[HSE06, of the electrons alone, at long wavelengths] potassium plumbate (K2PbO3) (Cmc21): optical anisotropy Δn = 0.236, refractive index (RI) = 1.779
[r2SCAN, of the electrons alone, at long wavelengths] Sr2SbI (R-3m): optical anisotropy Δn = 0.153, refractive index (RI) = 2.398
[r2SCAN, of the electrons alone, at long wavelengths] Sr2BiI (R-3m): optical anisotropy Δn = 0.202, refractive index (RI) = 2.503
[r2SCAN, of the electrons alone, at long wavelengths] Ba2BiCl (R-3m): optical anisotropy Δn = 0.243, refractive index (RI) = 2.618
[HSE06, of the electrons alone, at long wavelengths] sodium carbonate (Na2CO3) (P63/mmc): optical anisotropy Δn = 0.127, refractive index (RI) = 1.461 [experimental value: Na2CO3 (phase not stated): refractive index = 1.535 (single listed value)]
[HSE06, of the electrons alone, at long wavelengths] β-potassium carbonate (C2/c): optical anisotropy Δn = 0.117, refractive index (RI) = 1.482 [experimental value: K2CO3 (monoclinic, P21/c): refractive index = 1.531 (at 589 nm)]
[r2SCAN, of the electrons alone, at long wavelengths] KZnAs (P63/mmc): optical anisotropy Δn = 1.122, refractive index (RI) = 2.876
[r2SCAN, of the electrons alone, at long wavelengths] KAgTe (P63/mmc): optical anisotropy Δn = 0.797, refractive index (RI) = 2.584
[r2SCAN, of the electrons alone, at long wavelengths] KZnSb (P63/mmc): optical anisotropy Δn = 1.263, refractive index (RI) = 3.063
[HSE06, of the electrons alone, at long wavelengths] potassium metatitanate (K2TiO3) (Cmcm): optical anisotropy Δn = 0.154, refractive index (RI) = 1.718
[r2SCAN, of the electrons alone, at long wavelengths] Ca2BiBr (R-3m): optical anisotropy Δn = 0.293, refractive index (RI) = 2.565